Calculated properties

Within G0W0@HSE06 with spin-orbit coupling, the magnesium platinum germanide MgPt₂Ge [Cmcm] is found to have a margin of the class by G0W0 of 0.62 eV.
the cadmium tin selenide Cd₂SnSe₄ [Imma] (start: HSE06) was studied in G0W0@HSE06 with spin-orbit coupling, where its margin of the class by G0W0 equals 0.96 eV and its inversion energy by G0W0 (negative if inverted) equals 0.96 eV.